DFT results

formula	symmetry	system	functional	remark	result
LaRh2Si2N	I4/mmm	P substituting for N, 1 in 5	r²SCAN+rVV10	-	mean density of states in a window of roughly ±0.4 eV centred on E<sub>F</sub> 0.367 states/eV per atom
GaCu<sub>4</sub>Ge	C2/m, No. 12	neutral Va<sub>Ga</sub>, supercell size: 24 atoms, reference: pure elements	hybrid DFT (HSE06)	doubtful: it includes the strain energy of another functional's geometry	ΔE<sub>f</sub> 1.50 eV
Ti<sub>2</sub>PbCaO<sub>6</sub>	Amm2, No. 38	neutral O<sub>i</sub>, supercell size: 40 atoms, reference: pure elements	OFR2	doubtful: it includes the strain energy of another functional's geometry	ΔE<sub>f</sub> 0.87 eV
LaZr2Ir2	I4/mmm	neutral La-on-Zr antisite, 25-atom cell, from the pure elements	DFT (r2SCAN)	-	ΔE<sub>f</sub> 1.33 eV
SnAuAs (100) surface	C2, No. 5	film 10.0 angstroms in thickness	optB88-vdW	-	electron work function 5.04 eV
ScCsS<sub>2</sub> (11-20) surface	R3m, No. 160	film 17.2 angstroms in thickness	HISS	-	electron affinity χ 1.28 eV
SrMg2Zn2	I4/mmm	(100) surface, 13.3 Å film	hybrid DFT (HSE06)	-	mean density of states in a window of roughly ±0.2 eV centred on E<sub>F</sub> 0.544 states/eV per atom
Ga<sub>4</sub>AuPd<sub>3</sub>Ca<sub>2</sub>	P-4m2, No. 115	neutral Va<sub>Pd</sub> (4-fold site), supercell size: 30 atoms, reference: pure elements	hybrid DFT (HSE06)	doubtful: it includes the strain energy of another functional's geometry	ΔE<sub>f</sub> 1.53 eV
Ti<sub>5</sub>Se<sub>4</sub>	I4/m, No. 87	Zr<sub>Ti</sub> (7-fold site), sublattice concentration 1/15	DFT (r2SCAN)	-	cell length a 9.735 Å; cell length c 3.517 Å; average bond length at the dopant site (7 nearest neighbors) 2.748 Å; volume change per atom 1.712 %
Hf3S2SeTe3	Cm	-	rev-vdW-DF2	doubtful: it includes the strain energy of another functional's geometry	ΔH<sub>f</sub> -1.24 eV/atom
Al<sub>2</sub>Ga<sub>8</sub>RhIr	I422, No. 97	-	PET-OMat-S (machine-learned potential)	-	ΔH<sub>f</sub> -0.35 eV/atom
Pt<sub>6</sub>CrHf	P4/mmm, No. 123	Nb<sub>Hf</sub>, sublattice concentration 1/4	DFT (LDA)	-	mean density of states in a window of roughly ±0.4 eV centred on E<sub>F</sub> 0.852 states/eV per atom; spin polarization ratio near the Fermi energy 57.11 %; total spin magnetic moment of the cell 11.86 Bohr magnetons; maximum local spin moment 2.866 Bohr magnetons
Sn<sub>4</sub>HfSe<sub>10</sub>	C2/m, No. 12	Sb<sub>Se</sub> (site 4 of 5), sublattice concentration 1/20	r²SCAN+D3(BJ)	-	cell length a 14.03 Å; b-axis length 3.821 Å; cell length c 14.88 Å; volume change per atom 1.028 %
CuPt<sub>2</sub>Mo	P4/mmm, No. 123	Re<sub>Mo</sub>, sublattice concentration 1/8	OFR2	doubtful: it includes the strain energy of another functional's geometry	substitution energy 0.41 eV
Ga<sub>8</sub>P<sub>3</sub>As<sub>2</sub>Sb<sub>3</sub>	P3m1, No. 156	Sn<sub>Ga</sub> (next to 1 P and 3 Sb), sublattice concentration 1/24	DFT (r2SCAN)	-	substitution energy 1.53 eV
HgCd<sub>4</sub>Se<sub>5</sub> (100) surface	I-4m2, No. 119	film 4.3 angstroms in thickness	HSEsol	-	computed minimum direct band gap 2.461 eV